* SrYBS4 (P2_1/m), neutral boron vacancy, 28-atom supercell, elemental reference states: HSE (remark: doubtful: it includes the strain energy of another functional's geometry) defect formation enthalpy ΔHf 4.1 eV
* Co2AgZn9 (P4/mmm), neutral Ag-on-Co antisite, 48-atom cell, from the pure elements: GGA-PBEsol defect formation enthalpy ΔHf 0.3 eV
* Yb-Rh compound YbRh2 (Fd-3m), neutral rhodium on the ytterbium site, Yb-rich case, periodic cell with 24 atoms: r²SCAN (remark: doubtful: it includes the strain energy of another functional's geometry) defect formation enthalpy ΔHf 4.5 eV
* Mn2Fe4PdNi5 (P2/m), neutral Ni vacancy (next to 6 Fe, 2 Mn, 3 Ni and 1 Pd), 24-atom cell, from the pure elements: r²SCAN (remark: doubtful: it relaxed to a cell whose proportions differ from the given one's by over 8%) defect formation enthalpy ΔHf 1.8 eV
* barium rhodium phosphide (BaRh2P2) (I4/mmm), neutral rhodium on the phosphorus site, 25-atom supercell, elemental reference states: optB86b-vdW (remark: doubtful: it includes the strain energy of another functional's geometry) defect formation enthalpy ΔHf 1.5 eV
* manganese iron boride (MnFeB2) (Amm2), neutral manganese on the iron site, 24-atom supercell, elemental reference states: PET-OMat-S (machine-learned potential) defect formation enthalpy ΔHf -0.3 eV
* WMo3S4Te4 (Pmm2), neutral Te vacancy (next to 3 Mo), 24-atom cell, from the pure elements: LDA (remark: doubtful: it includes the strain energy of another functional's geometry) defect formation enthalpy ΔHf 3.0 eV
* Sn3GeSi8 (P3m1), neutral tin on the silicon site (site 8 of 8), 48-atom supercell, elemental reference states: LDA (remark: doubtful: it includes the strain energy of another functional's geometry) defect formation enthalpy ΔHf 0.3 eV
* ordered HgS0.25Se0.5Te0.25 (I-42m), neutral mercury on the selenium site, 32-atom supercell, elemental reference states: vdW-DF3-opt1 (remark: doubtful: it includes the strain energy of another functional's geometry) defect formation enthalpy ΔHf 1.6 eV
* ordered Mg0.125Cd0.5Hg0.375S (P3m1), neutral cadmium vacancy (site 4 of 4), 48-atom supercell, elemental reference states: GGA-PBEsol defect formation enthalpy ΔHf 4.0 eV
* Ta-Co-Ag compound TaCo4Ag (F-43m), neutral silver on the tantalum site, 24-atom supercell, elemental reference states: r²SCAN defect formation enthalpy ΔHf 1.3 eV
* GeTiTe3, neutral Te-on-Ti antisite in a sheet, 30-atom cell, from the pure elements: SevenNet-l3i5 (machine-learned potential) defect formation enthalpy ΔHf 2.1 eV